Calculated properties

When monoclinic Ir1 Ru1 Si2 (No. 8) is calculated with r2SCAN meta-GGA, the reflectance at a wavelength of 450 nm is 48 %, the reflectance at a wavelength of 550 nm is 42 %, the reflectance at a wavelength of 633 nm is 42 % and the reflectance at a wavelength of 650 nm is 43 %.
When hexagonal Au1 In1 Ti1 (No. 194) is calculated with r2SCAN meta-GGA, the reflectance at a wavelength of 450 nm is 46 %, the reflectance at a wavelength of 550 nm is 50 %, the reflectance at a wavelength of 633 nm is 53 % and the reflectance at a wavelength of 650 nm is 54 %.
We ran r2SCAN meta-GGA on MoPt2Zn (P4/mmm) and found that its reflectance at a wavelength of 450 nm is 57 %, its reflectance at a wavelength of 550 nm is 56 %, its reflectance at a wavelength of 633 nm is 59 % and its reflectance at a wavelength of 650 nm is 60 %.
When monoclinic Ni2 Si1 Zr2 (No. 15) is calculated with r2SCAN meta-GGA, the reflectance at a wavelength of 450 nm is 47 %, the reflectance at a wavelength of 550 nm is 49 %, the reflectance at a wavelength of 633 nm is 56 % and the reflectance at a wavelength of 650 nm is 57 %.
We ran r2SCAN meta-GGA on Ta6GaAl (R-3) and found that its reflectance at a wavelength of 450 nm is 53 %, its reflectance at a wavelength of 550 nm is 58 %, its reflectance at a wavelength of 633 nm is 57 % and its reflectance at a wavelength of 650 nm is 57 %.
We ran r2SCAN meta-GGA on Sc2PtGa3 (Pmm2) and found that its reflectance at a wavelength of 450 nm is 50 %, its reflectance at a wavelength of 550 nm is 52 %, its reflectance at a wavelength of 633 nm is 56 % and its reflectance at a wavelength of 650 nm is 56 %.
When rhombohedral Ga2 Pd1 Sc4 Zn1 (No. 166) is calculated with r2SCAN meta-GGA, the reflectance at a wavelength of 450 nm is 44 %, the reflectance at a wavelength of 550 nm is 47 %, the reflectance at a wavelength of 633 nm is 49 % and the reflectance at a wavelength of 650 nm is 49 %.
We ran r2SCAN+rVV10 on NiAs-type ScTe (No. 194) and found that its reflectance at a wavelength of 450 nm is 25 %, its reflectance at a wavelength of 550 nm is 22 %, its reflectance at a wavelength of 633 nm is 28 % and its reflectance at a wavelength of 650 nm is 32 %.